Calculated properties

LAK on r²SCAN geometries predicts that an O atom (bonded to 1 In, 1 Ga and 1 Zn at 1.80 to 2.09 Å) in low-density amorphous InGaZnO₄ (5.24 g/cm³) (defect-free, melt-quenched sample 5) (remark: such values missed their lab check; a learned potential made the glass) has a C_Q(¹⁷O) of 5.36 MHz.